At the HSEsol level, the (0 1 0) facet of Ag2GeS3 in Cc (18.1 Å slab) (remark: doubtful: it includes the strain energy of another functional's geometry) shows a surface energy of 0.40 J/m². According to HSE06 hybrid DFT, the (10-11) facet of Ca4S3 in R-3m (10.2 Å slab) (remark: doubtful) has a work function of 3.78 eV. According to DFT (PBEsol), Mg2Zn3SSe4 in Cm has a mean electron effective mass of 0.14 electron masses. At the r2SCAN meta-GGA level, copper replacing ruthenium (Cu_Ru) in V5RuGe2 in P-4m2 (1-in-4 replacement) shows a density of states within about 0.4 eV of the Fermi level of 0.652 states/eV per atom. At the DFT (PBEsol) level, K2Li2ThS4 in C2/m shows an elastic Debye temperature of 250.2 K. According to HSE06 hybrid DFT, the (10-10) surface of CaCu2Si in P63/mmc (7.0 Å film) (remark: doubtful) has a work function of 3.19 eV. According to DFT-LDA, the (110) surface of W4Rh5Zn in P4/mmm (7.8 Å film) (remark: doubtful) has a density of states within about 0.2 eV of the Fermi level of 0.991 states/eV per atom. At the PBEsol+DMFT level, Ir substituting for Co (next to 4 Co and 8 Pt) in FeCo3Pt4 in I4/mmm (1 in 12) shows a largest lasting moment of a d shell in the paramagnet of 2.706 μB and a largest instantaneous moment of a d shell of 2.893 μB. According to MACE-MPA-0 (machine-learned potential), HfSc2MnRu2 in I4/mmm has a formation energy of -0.45 eV per atom. At the r2SCAN meta-GGA level, the (11-20) surface of KLuO2 in R-3m (8.4 Å film) shows a surface energy of 1.33 J/m². At the r2SCAN meta-GGA level, a film, in (10-10) orientation, of MgLaCu2 (ca. 8 Å thick) shows a work function of 2.95 eV. According to HISS, the (1 1 0) facet of Sr2PdAg in Fm-3m (10.6 Å slab) has a density of states within about 0.2 eV of the Fermi level of 0.407 states/eV per atom. According to vdW-DF2, As substituting for S in Zn4S2SeTe in P-4m2 (1 in 8) (remark: doubtful: it includes the strain energy of another functional's geometry) has a substitution energy of 2.05 eV. According to EAM (force field), the (1 1 0) facet of MgZr in P4/nmm (10.8 Å slab) has a surface energy of 1.11 J/m². At the r2SCAN meta-GGA level, ZrSnS4 in Imma shows a hole mass (harmonic mean over directions) of 0.728 m_e. At the r2SCAN meta-GGA level, Cr substituting for Co in CoOsF6 in R-3 (1 in 4) shows a lattice constant a of 5.006 Å, a lattice constant c of 13.86 Å, a mean distance from the doped site to its 6 nearest neighbours of 1.931 Å and a change in volume per atom of -0.709 %. According to HSE06 hybrid DFT, the (1 1 0) facet of La5InSe4 in I4/m (13.7 Å slab) has a density of states within about 0.2 eV of the Fermi level of 0.361 states/eV per atom. At the MACE-MPA-0+D3(BJ) (machine-learned potential) level, Hf2ZrS3Se3 in P31m shows an elastic constant C44 of 9.17 GPa and a Poisson's ratio (Hill average) of 0.222. At the optPBE-vdW level, the (1 1 0) facet of MgTi2Mo in P4/mmm (11.4 Å slab) shows a work function of 4.36 eV. According to r2SCAN+rVV10, a neutral tin-on-germanium antisite defect (Sn_Ge) in SnGeTe2 in Fdd2 (supercell of 32 atoms) has a computed widest gap near the Fermi level of 0.366 eV and a computed gap between filled and empty levels of 0.366 eV. At the r2SCAN meta-GGA level, MgBe3Cd2Se6 in P1 shows a volume of 22.1 Å³ per atom. According to optB88-vdW, the (1 0 0) facet of Nb8Au in I4/mmm (14.5 Å slab) (remark: doubtful: it includes the strain energy of another functional's geometry) has a surface energy of 2.86 J/m². At the r2SCAN meta-GGA level, titanium replacing niobium (Ti_Nb) in Cs2AgNbSe4 in Fddd (1-in-4 replacement) shows a largest spin moment on one atom of 0.111 μB. At the r2SCAN+D3(BJ) level, an isolated sheet of Ag2TeI6 in P-31m (1L) shows an electron affinity of 4.33 eV. At the mBEEF level, Ga8RhSe7 in P-3m1 (far pair) shows a computed widest gap near the Fermi level of 0.947 eV and a computed gap between filled and empty levels of 0.000 eV. According to DFT-LDA, PtRhNiAl3 in I4/mmm has a density of states within about 0.4 eV of the Fermi level of 0.389 states/eV per atom. According to r2SCAN meta-GGA, lanthanum replacing calcium (La_Ca) in Ca2ScRh7P3 in I-4m2 (1-in-4 replacement) has a substitution energy of -0.77 eV. At the HSE06 hybrid DFT level, gallium replacing boron (Ga_B) (7-fold site) in FeB4 in P6_3/mmc (1-in-32 replacement) shows a density of states within about 0.4 eV of the Fermi level of 0.086 states/eV per atom and a spin polarisation near the Fermi level of 17.39 %. At the DFT (PBEsol) level, a neutral scandium monovacancy (V_Sc) (site 1 of 3) in YSc5S6 in C2/m (supercell of 36 atoms) shows a density of states within about 0.4 eV of the Fermi level of 0.471 states/eV per atom. At the DFT-LDA level, a neutral F vacancy in LiF2H in R-3m (32-atom cell, from the pure elements) (remark: doubtful: it includes the strain energy of another functional's geometry) shows a formation energy of 6.89 eV. According to HSEsol, the (100) surface of Fe2Pt3 in Fdd2 (6.9 Å film) has a density of states within about 0.2 eV of the Fermi level of 0.275 states/eV per atom, a spin polarisation near the Fermi level of -29.11 % and a largest spin moment on one atom of 3.657 μB. At the DFT-LDA level, the (0 0 1) facet of scheelite-type KTcO4 in I4_1/a (9.4 Å slab) shows an ionization potential of 7.71 eV.